Relaxed structures from a DFT study of an ordered monolayer of the carboxylic acid C5H10O2 (R-COOH → RCOO* + ½ H2, R = butyl) on bare Pt(111)

They can include metastable forms, forms that only their symmetry keeps from distorting, and reference structures, such as a clean host or a free molecule. Many lattices were held, and may come from another functional. Learned potentials proposed many of the starting structures, and made any amorphous part.

A slab (5 C, 9 H, 2 O and 12 Pt atoms), relaxed in rev-vdW-DF2 with the first 6 atoms held:
28
Lattice="-4.1634 2.4037 0 0 -4.8075 0 0 0 36" pbc="T T F"
Pt 0 -3.205 1
Pt -1.388 -0.801 1
Pt -2.776 1.603 1
Pt -2.776 -1.603 3.266
Pt 0 -1.603 3.266
Pt -1.388 0.801 3.266
Pt -0.022 0.011 5.518
Pt -1.383 -2.386 5.567
Pt -2.791 -0.017 5.566
Pt -2.825 1.62 7.775
Pt -0.054 -3.194 7.886
Pt -1.435 -0.776 7.884
O -0.107 -3.426 9.986
O -1.245 -0.611 9.994
C -0.594 0.338 10.542
C -0.3 -4.604 12.023
H -3.468 -2.686 12.073
H -1.466 -1.58 12.33
H -0.168 -3.592 12.438
C -1.31 -0.607 12.826
H -2.291 -0.094 12.812
C -0.846 -0.81 14.269
H -4.037 1.066 14.259
H -2.033 -2.588 14.707
H -0.65 0.173 14.733
C -1.839 -1.588 15.128
H -2.806 -1.063 15.192
H -1.463 -1.721 16.155

A slab (5 C, 9 H, 2 O and 12 Pt atoms), relaxed in rev-vdW-DF2 with the first 6 atoms held:
28
Lattice="-4.1634 2.4037 0 0 -4.8075 0 0 0 36" pbc="T T F"
Pt 0 -3.205 1
Pt -1.388 -0.801 1
Pt -2.776 1.603 1
Pt -2.776 -1.603 3.266
Pt 0 -1.603 3.266
Pt -1.388 0.801 3.266
Pt -2.765 0.004 5.52
Pt -1.404 -2.388 5.566
Pt -4.157 2.378 5.565
Pt -4.159 -0.806 7.773
Pt -1.391 -0.806 7.888
Pt -2.773 1.591 7.879
O -1.549 -0.616 10
O -2.691 1.376 9.978
C -2.162 0.361 10.545
C -2.266 0.344 12.054
H -1.058 -2.684 12.259
H -3.232 0.802 12.319
H -2.268 -0.703 12.396
H -0.17 -4.194 12.529
C -1.132 -3.684 12.726
C -1.373 -3.55 14.231
H -2.341 -3.04 14.389
H -0.152 -1.777 14.561
H -1.487 0.252 14.673
H -3.469 -0.902 14.878
C -0.276 -2.793 14.969
H -0.504 -2.697 16.042

A slab (5 C, 9 H, 2 O and 12 Pt atoms), relaxed in rev-vdW-DF2 with the first 6 atoms held:
28
Lattice="-4.1634 2.4037 0 0 -4.8075 0 0 0 36" pbc="T T F"
Pt 0 -3.205 1
Pt -1.388 -0.801 1
Pt -2.776 1.603 1
Pt -2.776 -1.603 3.266
Pt 0 -1.603 3.266
Pt -1.388 0.801 3.266
Pt -2.776 -0.017 5.519
Pt -1.367 -2.403 5.564
Pt -0.023 0.001 5.565
Pt -2.78 1.582 7.773
Pt -4.162 -0.817 7.881
Pt -1.399 -0.817 7.884
O -3.929 -0.775 9.986
O -1.632 -0.784 9.989
C -2.782 -0.736 10.544
C -2.786 -0.634 12.053
H -3.677 -0.058 12.349
H -3.68 -2.575 12.387
H -1.909 -2.575 12.434
H -1.889 -0.073 12.359
C -2.804 -2.002 12.74
C -2.844 -1.848 14.262
H -3.737 -1.258 14.538
H -1.976 -1.245 14.583
H -3.74 1.036 14.765
H -1.963 1.035 14.772
C -2.852 1.637 15.019
H -2.855 -3.013 16.109

A slab (10 C, 18 H, 4 O and 28 Pt atoms), relaxed in rev-vdW-DF2 with the first 14 atoms held:
60
Lattice="-9.7146 -2.4037 0 0 -4.8075 0 0 0 36" pbc="T T F"
Pt -6.939 -5.609 1
Pt -4.163 -5.609 1
Pt -8.327 -3.205 1
Pt -5.551 -3.205 1
Pt -2.776 -3.205 1
Pt 0 -3.205 1
Pt -1.388 -0.801 1
Pt -8.327 -6.41 3.266
Pt -6.939 -4.006 3.266
Pt -4.163 -4.006 3.266
Pt -1.388 -4.006 3.266
Pt -5.551 -1.603 3.266
Pt -2.776 -1.603 3.266
Pt 0 -1.603 3.266
Pt -9.702 -7.203 5.495
Pt -8.29 -4.807 5.525
Pt -2.776 -4.79 5.539
Pt -6.904 -2.382 5.526
Pt -5.531 -4.775 5.619
Pt -4.155 -2.372 5.628
Pt -1.404 -2.408 5.553
Pt -9.65 -5.572 7.815
Pt -8.314 -3.17 7.768
Pt -1.289 -0.763 7.804
Pt -6.902 -5.556 7.882
Pt -4.068 -5.548 7.911
Pt -2.662 -3.167 7.913
Pt -5.515 -3.124 7.912
O -7.025 -5.862 9.971
O -3.941 -5.36 10.004
O -2.762 -3.393 10.01
O -5.838 -3.016 10.008
C -6.598 -2.126 10.522
C -3.356 -4.376 10.569
H -8.176 -4.175 11.078
H -9.162 -2.705 11.054
C -8.442 -3.281 11.669
C -7.172 -2.435 11.885
H -1.29 -1.817 12.02
C -3.319 -4.38 12.083
H -0.208 -3.189 12.248
H -7.409 -6.304 12.409
H -2.308 -4.722 12.371
H -3.385 -3.331 12.415
H -4.323 -1.462 12.363
H -5.383 -4.867 12.463
H -6.435 -3 12.478
C -0.559 -2.256 12.719
C -4.384 -5.239 12.753
C -9.105 -3.71 12.977
H -9.448 -2.819 13.535
H -8.357 -4.205 13.626
H -1.087 -2.519 13.651
C -4.238 -5.239 14.276
H -3.271 -0.895 14.547
H -4.184 -4.195 14.638
H -5.452 -2.207 14.661
H -6.349 -5.484 14.77
C -5.38 -5.964 14.987
H -5.243 -5.961 16.079

A slab (10 C, 18 H, 4 O and 28 Pt atoms), relaxed in rev-vdW-DF2 with the first 14 atoms held:
60
Lattice="-5.5512 -4.8075 0 1.3878 -7.2112 0 0 0 36" pbc="T T F"
Pt -4.163 -10.416 1
Pt -2.776 -8.012 1
Pt 0 -8.012 1
Pt -4.163 -5.609 1
Pt -1.388 -5.609 1
Pt -2.776 -3.205 1
Pt 0 -3.205 1
Pt -4.163 -8.814 3.266
Pt -1.388 -8.814 3.266
Pt -2.776 -6.41 3.266
Pt 0 -6.41 3.266
Pt -4.163 -4.006 3.266
Pt -1.388 -4.006 3.266
Pt 0 -1.603 3.266
Pt -2.764 -9.581 5.509
Pt -2.771 -4.793 5.531
Pt -0.002 -4.779 5.532
Pt -4.15 -7.205 5.607
Pt -1.386 -7.168 5.574
Pt 1.368 -7.207 5.555
Pt -1.369 -2.377 5.559
Pt -4.135 -10.361 7.78
Pt -2.799 -3.163 7.795
Pt -2.785 -7.94 7.891
Pt 0.006 -7.946 7.898
Pt -4.168 -5.511 7.856
Pt -1.393 -5.512 7.888
Pt -0.002 -3.126 7.885
O -0.288 -8.161 9.992
O -2.572 -8.018 9.977
O -1.101 -5.337 10.018
O 0.077 -3.375 9.967
C -0.303 -4.466 10.512
C -1.433 -8.1 10.55
H -3.33 -10.196 10.886
H 1.014 -6.674 10.928
C -4.098 -10.667 11.526
H -3.058 -4.783 11.703
H -4.341 -5.981 11.832
C 0.354 -4.817 11.83
C -1.461 -8.124 12.064
H -4.777 -8.712 12.28
H -0.848 -1.686 12.312
H -2.495 -8.328 12.384
H -1.231 -7.093 12.389
C -3.84 -5.165 12.38
H -2.105 -2.92 12.372
H -0.397 -5.237 12.519
C -1.86 -1.892 12.696
C -3.443 -11.274 12.767
H -3.347 -5.597 13.268
H -4.225 -11.689 13.43
H -2.934 -10.491 13.356
C -1.874 -1.818 14.223
H -0.274 -7.991 14.54
H 0.159 -2.546 14.527
H -1.502 -9.255 14.597
H -1.085 -3.816 14.602
C -0.866 -2.769 14.868
H -0.881 -2.691 15.965

A slab (10 C, 18 H, 4 O and 28 Pt atoms), relaxed in rev-vdW-DF2 with the first 14 atoms held:
60
Lattice="-9.7146 -2.4037 0 0 -4.8075 0 0 0 36" pbc="T T F"
Pt -6.939 -5.609 1
Pt -4.163 -5.609 1
Pt -8.327 -3.205 1
Pt -5.551 -3.205 1
Pt -2.776 -3.205 1
Pt 0 -3.205 1
Pt -1.388 -0.801 1
Pt -8.327 -6.41 3.266
Pt -6.939 -4.006 3.266
Pt -4.163 -4.006 3.266
Pt -1.388 -4.006 3.266
Pt -5.551 -1.603 3.266
Pt -2.776 -1.603 3.266
Pt 0 -1.603 3.266
Pt -8.297 -4.798 5.525
Pt -2.792 -4.821 5.544
Pt -9.68 -2.418 5.525
Pt -4.166 -2.394 5.541
Pt -1.379 -2.409 5.495
Pt -5.544 -4.778 5.63
Pt -6.92 -2.379 5.619
Pt -2.692 -3.203 7.807
Pt -0.004 -3.2 7.77
Pt -1.34 -0.797 7.816
Pt -6.921 -5.56 7.904
Pt -4.066 -5.607 7.899
Pt -8.312 -3.18 7.875
Pt -5.466 -3.181 7.924
O -4.151 -5.795 9.985
O -7.236 -5.43 9.996
O -8.418 -3.466 9.968
O -5.352 -2.941 10.034
C -7.991 -4.539 10.514
C -4.802 -1.923 10.568
H -9.658 -6.53 11.07
H -0.853 -2.605 11.076
C -0.155 -3.224 11.672
C -8.556 -4.85 11.88
H -2.786 -3.934 12.107
C -4.927 -1.727 12.064
H -5.44 -5.563 12.168
H -1.809 -0.593 12.224
H -7.838 -5.462 12.449
H -8.748 -3.912 12.426
H -6.619 -3.027 12.351
H -3.91 -1.571 12.462
C -2.065 -4.465 12.75
H -5.075 -3.727 12.862
C -5.666 -2.797 12.853
C -0.814 -3.624 12.99
H -0.091 -4.193 13.607
H -1.068 -2.718 13.572
H -2.571 -4.726 13.695
H -6.587 -6.256 14.265
C -5.929 -2.336 14.289
H -7.502 -3.781 14.741
H -4.979 -1.994 14.744
C -6.556 -3.412 15.173
H -5.881 -4.275 15.283
H -6.777 -3.028 16.181

A slab (5 C, 9 H, 2 O and 16 Pt atoms), relaxed in rev-vdW-DF2 with the first 8 atoms held:
32
Lattice="-5.5512 0 0 0 -4.8075 0 0 0 36" pbc="T T F"
Pt -2.776 -3.205 1
Pt 0 -3.205 1
Pt -4.163 -0.801 1
Pt -1.388 -0.801 1
Pt -4.163 -4.006 3.266
Pt -1.388 -4.006 3.266
Pt -2.776 -1.603 3.266
Pt 0 -1.603 3.266
Pt -4.18 -2.425 5.535
Pt -1.387 -2.445 5.539
Pt -2.796 -0.047 5.533
Pt 0 -0.012 5.601
Pt -2.811 -3.285 7.798
Pt -1.469 -0.871 7.834
Pt -0.068 -3.267 7.918
Pt -4.227 -0.871 7.894
O -5.405 -3.074 10.031
O -4.147 -1.16 9.981
C -4.628 -2.201 10.55
H -2.131 -2.946 11.136
H -3.238 -4.317 11.158
C -2.902 -3.448 11.748
C -4.102 -2.495 11.935
H -0.455 -4.611 12.064
H -1.64 -1.079 12.317
H -3.799 -1.556 12.422
H -4.885 -2.972 12.542
C -1.2 -0.183 12.779
C -2.279 -3.939 13.055
H -1.851 -3.09 13.617
H -3.066 -4.368 13.704
H -0.681 -0.494 13.7

A slab (5 C, 9 H, 2 O and 16 Pt atoms), relaxed in rev-vdW-DF2 with the first 8 atoms held:
32
Lattice="2.7756 4.8075 0 -2.7756 4.8075 0 0 0 36" pbc="T T F"
Pt 0 1.603 1
Pt -1.388 4.006 1
Pt 1.388 4.006 1
Pt 0 6.41 1
Pt 0 3.205 3.266
Pt -1.388 5.609 3.266
Pt 1.388 5.609 3.266
Pt 0 8.012 3.266
Pt -1.343 2.373 5.533
Pt -2.734 4.783 5.541
Pt 0.048 4.785 5.532
Pt -1.367 7.199 5.607
Pt -1.245 3.923 7.812
Pt 0.144 6.328 7.818
Pt 0.16 1.52 7.914
Pt 1.536 3.912 7.911
O -0.102 1.372 10.026
O 1.492 4.214 10.007
C 1.957 5.269 10.56
H 0.788 6.309 11.946
C 1.537 5.496 11.998
H -1.385 4.445 12.307
H 1.019 4.589 12.344
H 0.456 1.922 12.535
C -0.105 1.066 12.952
C -1.931 4.707 13.233
H 0.247 8.621 13.501
H -0.555 1.406 13.903
H -0.372 5.93 14.15
C -0.952 5.017 14.365
H -0.237 4.195 14.528
H -1.491 5.186 15.312

A slab (5 C, 9 H, 2 O and 16 Pt atoms), relaxed in rev-vdW-DF2 with the first 8 atoms held:
32
Lattice="-5.5512 0 0 0 -4.8075 0 0 0 36" pbc="T T F"
Pt -2.776 -3.205 1
Pt 0 -3.205 1
Pt -4.163 -0.801 1
Pt -1.388 -0.801 1
Pt -4.163 -4.006 3.266
Pt -1.388 -4.006 3.266
Pt -2.776 -1.603 3.266
Pt 0 -1.603 3.266
Pt -4.172 -2.433 5.523
Pt -2.782 -0.017 5.54
Pt -0.013 -0.017 5.537
Pt -1.392 -2.45 5.606
Pt -4.191 -0.839 7.778
Pt -1.414 -0.81 7.832
Pt -2.805 -3.216 7.893
Pt -0.035 -3.222 7.916
O -5.327 -3.439 10.022
O -3.039 -3.311 9.987
C -4.166 -3.516 10.551
H -2.962 -0.918 11.578
H -1.977 -4.338 12.02
C -4.099 -3.932 12.009
H -5.059 -4.408 12.264
C -2.912 -0.059 12.274
H -4.017 -3.018 12.626
H -1.606 -2.285 13.244
C -2.863 -0.563 13.716
H -3.791 -1.119 13.947
H -0.712 -0.881 13.863
C -1.647 -1.456 13.97
H -2.846 -4.51 14.411
H -1.66 -1.887 14.983
